Simulation summary

InTi5 in #189 was studied in DFT-r2SCAN, where its E_form equals -0.08 eV/atom.
AgMg3Pt in #63 was studied in DFT-r2SCAN, where its N(EF) with SOC equals 0.32 per eV per atom.
Within DFT-r2SCAN, AgAuY2 in #225 is found to have a n(Y 4d) per atom summed over filled states of 2.1, an occupied Y 4d band centre relative to EF of -2.27 eV, a n(Ag 4d) per atom summed over filled states of 9.7, an occupied Ag 4d band centre relative to EF of -5.32 eV, a n(Au 5d) per atom summed over filled states of 9.6 and an occupied Au 5d band centre relative to EF of -5.01 eV.
Within DFT-r2SCAN, As3Ba5O12S in #11 is found to have a second-order elastic constant C46 of -1.1 GPa.
Within DFT-r2SCAN, ZrCrCo4 in F-43m is found to have a volume of 13.2 A^3/atom.
Within DFT-r2SCAN, matlockite-type CaClH is found to have an average QTAIM atomic volume of Ca of 13.0 Å3, an average QTAIM atomic volume of H of 10.2 Å3 and an average QTAIM atomic volume of Cl of 26.9 Å3.
C15H13NO5S in #2 was studied in r2SCAN+rVV10, where its electron band mass equals 8.00 m0.
Within DFT-r2SCAN, AgPt2Zn6 in #12 is found to have an E_form of -0.34 eV/atom.